{"compound": "Zr2KN3", "space_group": "P-3m1, no. 164", "system": "temperature: 300, doping: 20", "method": "r²SCAN", "Fermi surface complexity factor at room temperature for an electron concentration of 10²⁰ cm⁻³": 4.9, "best-to-worst-axis S²σ ratio at room temperature, at the electron concentration that maximises the best-axis S²σ": 1.2, "Nv*K* for holes (p = 10²⁰ cm⁻³, T = 300 K)": 6.5, "p-type power factor anisotropy at room temperature (best-axis peak over worst-axis value at the same doping)": 12.2}
{"compound": "NbInN2", "space_group": "P63/mmc, no. 194", "system": "temperature: 300, doping: 20", "method": "r²SCAN", "Fermi surface complexity factor at room temperature for an electron concentration of 10²⁰ cm⁻³": 4.6, "best-to-worst-axis S²σ ratio at room temperature, at the electron concentration that maximises the best-axis S²σ": 1.1, "Nv*K* for holes (p = 10²⁰ cm⁻³, T = 300 K)": 1.1, "p-type power factor anisotropy at room temperature (best-axis peak over worst-axis value at the same doping)": 1.7}